Simulation summary

the gas-phase reaction WCl5I → WCl5 + I; ωB97M(2)//PBE0-D3(BJ) (remark: spin-orbit coupling is treated only roughly); enthalpy of bond dissociation at 298 K 71.1 kJ/mol
gas-phase reaction SbH2Cl → SbH2 + Cl; ωB97M(2)//PBE0-D3(BJ); enthalpy of bond dissociation at 298 K 315.3 kJ/mol
the gas-phase reaction W(iPr)F5 → WF5 + iPr; ωB97M(2)//PBE0-D3(BJ); enthalpy of bond dissociation at 298 K 193.2 kJ/mol
gas-phase reaction Rh(EtCp)(cod) → Rh(cod) + EtCp, cod: 1,5-cyclooctadiene; ωB97M-V//PBE0-D3(BJ) (remark: not checked against measurements; unsure, as CCSD(T) disagrees); enthalpy of bond dissociation at 298 K 385.7 kJ/mol; reaction free energy at 298 K and 1 bar 320 kJ/mol; reaction free energy at 500 K and 1 bar 274 kJ/mol; reaction free energy at 700 K and 1 bar 228 kJ/mol
gas-phase reaction Ti(NMe2)3(NC4H8) → Ti(NMe2)3 + NC4H8, NC4H8: pyrrolidino; ωB97M(2)//PBE0-D3(BJ) (remark: not checked against measurements); enthalpy of bond dissociation at 298 K 339.0 kJ/mol
gas-phase reaction In(SiH3)Cl2 → In(SiH3)Cl + Cl; r²SCAN-D4//PBE0-D3(BJ) (remark: not checked against measurements); enthalpy of bond dissociation at 298 K 377.0 kJ/mol
the gas-phase reaction Zn(OSiMe3)2 → Zn(OSiMe3) + OSiMe3; CCSD(T)//PBE0-D3(BJ) (remark: not checked against measurements); enthalpy of bond dissociation at 298 K 448.8 kJ/mol
the gas-phase reaction Ir(iPr-amd)(cod) → Ir(cod) + iPr-amd, cod: 1,5-cyclooctadiene, iPr-amd: N,N'-diisopropylacetamidinato; PBE0-D3(BJ) (remark: not checked against measurements); enthalpy of bond dissociation at 298 K 456.4 kJ/mol; reaction entropy change at 298 K, 1 bar 230 J/(mol K)